formula & symmetry & theory & result \\
\hline
Na$_6$Hf$_2$O$_7$ & P$\bar{1}$, triclinic & r2SCAN & C45 3.4 GPa; C46 -9.0 GPa; C56 2.1 GPa \\
CsTlTiF$_6$ & P312, trigonal & r2SCAN & occupation n_5p per Cs atom 6.0; Cs 5p-band center vs. VBM (occupied states) -5.39 eV; occupation n_6s per Tl atom 1.9; Tl 6s-band center vs. VBM (occupied states) -1.48 eV; occupation n_6p per Tl atom 0.3; Tl 6p-band center vs. VBM (occupied states) -2.87 eV \\
NaMn(CO$_3$)$_2$ & P$\bar{1}$, triclinic & HSE06 & largest absolute integrated magnetization in any Mn atomic sphere 3.40 μB \\
LaBi$_3$O$_4$Cl$_4$ & Amm2, orthorhombic & r2SCAN & DOS effective mass m$_d$* of the conduction band 0.37 mₑ; effective density of states at the conduction band edge at 300 K 5.6e+18 per cm³; CB1–CB2 separation 1.50 eV; m$_h$* 1.9 mₑ; density of states effective mass of holes 3.8 mₑ; effective density of states for holes at T = 300 K 1.9e+20 per cm³ \\